First-principles data

r²SCAN+rVV10+SOC gives Ca2RuZn6 (P-3m1) a formation energy per atom of -0.21 eV atom⁻¹. r²SCAN gives MgCd₃Hg₂S₆ (P3m1, trigonal) (under uniaxial strain of -0.8% in the [112̄0] direction) a lowest ω_opt(Γ) (< 0 if imaginary) of 19.96 1/cm. N12 gives MgZn₅Se₆ (Pmm2, orthorhombic) an electron band mass of 0.12 m_0. r²SCAN+D3(BJ) predicts that Na₂YSbO₄ (P2/m, monoclinic) has an electron band mass of 0.47 m_0. SOGGA11 gives RbMgH₂F (P4/mmm, tetragonal) (under uniaxial strain of +0.75% in the [110] direction) a lowest ω_opt(Γ) (< 0 if imaginary) of 108.6 1/cm, an average ε∞ of 2.917 and an orientationally averaged refractive index in the long-wavelength limit of 1.708. WC predicts that WTaC2 (Pmm2) has an electronic DOS in a window of about ±0.2 eV centered on the Fermi energy of 0.624 states/eV per atom and an average vF of 3.658 10⁵ m/s. rev-vdW-DF2 predicts that Hf₂SnSTeSe₄ (P1, triclinic) (remark: doubtful: it includes the strain energy of another functional's geometry) has a formation energy per atom of -0.97 eV atom⁻¹. PBEsol gives ordered CdSiP₀.₅As₁.₅ (C2, monoclinic) an electron band mass of 0.08 m_0.